Q: What does HSE06 hybrid DFT give for K2SbCl5 (space group P21/c, monoclinic)?
A: The computed band gap is 4.22 eV.